First-principles data

- rhombohedral TiMoC(11-20) surface in R3m, t_film = 4.5 Å: LDA (remark: doubtful: it includes the strain energy of another functional's geometry) surface energy 3.4 J/m²
- trigonal YInSnBr6(11-20) surface in P312, t_film = 3.7 Å: PET-OMAD-S (machine-learned potential) surface energy 0.2 J/m²
- tetragonal Cs2TeCl4Br2(100) surface in I4/mmm, t_film = 11.3 Å: HSE06 surface energy 0.1 J/m²
- ScVO3 in R-3, (11-20) surface, 7.7 Å film: PET-OMat-S (machine-learned potential) surface energy 1.4 J/m²
- tetragonal LaCuIn3(100) surface in I4mm, t_film = 9.0 Å: WC (remark: doubtful: it includes the strain energy of another functional's geometry) surface energy 1.1 J/m²
- tetragonal RaAgPoF(100) surface in P4/nmm, t_film = 4.7 Å: r2SCAN surface energy 0.4 J/m²
- Cd4HgO5 in C2/m, (100) surface, 14.4 Å film: MACE-MPA-0 (machine-learned potential) surface energy 1.1 J/m²
- orthorhombic Cu2SiSeTe2(010) surface in Cmc21, t_film = 7.0 Å: MACE-MPA-0 (machine-learned potential) surface energy 0.1 J/m²
- tetragonal NbPd7(100) surface in I4/mmm, t_film = 9.8 Å: HSE06 (remark: doubtful: it includes the strain energy of another functional's geometry) surface energy 1.8 J/m²
- hexagonal Fe3In(10-10) surface in P63/mmc, t_film = 9.3 Å: r2SCAN surface energy 1.3 J/m²
- NaRaIrH6 in F-43m, (110) surface, 8.4 Å film: PET-MAD-S 1.6 (machine-learned potential) (remark: doubtful: the cells may differ in a second way, such as a distortion that only some of them made, so their differences needn't come from the stated change) surface energy 0.4 J/m²
- VHf2TaC4 in R-3m, (11-20) surface, 6.3 Å film: r2SCAN+SOC (remark: doubtful: it includes the strain energy of another functional's geometry) surface energy 3.4 J/m²
- tetragonal SrMg2SnSi(100) surface in I4mm, t_film = 9.2 Å: LDA surface energy 1.0 J/m²
- monoclinic In3Ga2Te5(010) surface in C2/m, t_film = 8.5 Å: MACE-MPA-0 (machine-learned potential) surface energy 0.1 J/m²
- tetragonal MgMnGe(100) surface in P4/nmm, t_film = 7.7 Å: LDA (remark: doubtful: it includes the strain energy of another functional's geometry) surface energy 1.6 J/m²
- cubic Ni2CuSb(110) surface in Fm-3m, t_film = 8.3 Å: BLYP surface energy 0.6 J/m²
- tetragonal Hf2Zr3C2N3(110) surface in I4/mmm, t_film = 4.6 Å: r2SCAN surface energy 1.8 J/m²
- tetragonal Y2ZrP3(100) surface in I4/mmm, t_film = 9.7 Å: PBEsol surface energy 1.6 J/m²
- La2Pd6Sn in P-3m1, (10-10) surface, 9.9 Å film: r2SCAN+SOC surface energy 1.3 J/m²
- Ni2Au3CuSn6 in P-31m, (11-20) surface, 3.6 Å film: AM05 (remark: doubtful: it includes the strain energy of another functional's geometry) surface energy 0.9 J/m²
- monoclinic AuAlS2(010) surface in P2/c, t_film = 14.1 Å: HSE03 (remark: doubtful: it includes the strain energy of another functional's geometry) surface energy 0.2 J/m²
- HfGeSe in P4/nmm, (100) surface, 14.7 Å film: WC (remark: doubtful: it includes the strain energy of another functional's geometry) surface energy 1.4 J/m²
- cubic Sc2ZnGa(110) surface in Fm-3m, t_film = 4.7 Å: HISS (remark: doubtful: it includes the strain energy of another functional's geometry) surface energy 1.4 J/m²
- rhombohedral NiAgCu2(11-20) surface in R-3m, t_film = 7.9 Å: EAM (force field) surface energy 1.4 J/m²